We ran rev-vdW-DF2 on CH3N(C)CH2CNCH/Ni(111) and found that its closest C(ads)–Ni(surf) contact is 1.82 Å, its closest N(ads)–Ni(surf) contact is 2.17 Å, its length of the longest C-N bond within the adsorbed species is 1.46 Å and its C–C bond length in the adsorbate is 1.53 Å.

When CH2C(CH2)N adsorbed on δ-Ni2Si(100) (b < a < c setting) with Ni termination is calculated with rev-vdW-DF2, the closest C(ads)–Ni(surf) contact is 2.02 Å, the closest N(ads)–Si(surf) contact is 1.88 Å, the closest N(ads)–Ni(surf) contact is 1.88 Å, the length of the longest C-H bond within the adsorbed species is 1.10 Å, the r_max(C–C), adsorbate-internal bonds is 1.46 Å and the d(C–N) in the adsorbate is 1.40 Å.

We ran rev-vdW-DF2 on CH3 adsorbed on the mixed aluminum/nickel-terminated (110) face of NiAl already covered with 6.4 CH species per square nanometer (0.94 nm² cell) (remark: the layer rearranges into a lower form than its reference) and found that its closest C(ads)–Ni(surf) contact is 2.24 Å, its closest C(ads)–Al(surf) contact is 2.24 Å and its length of the longest C-H bond within the adsorbed species is 1.11 Å.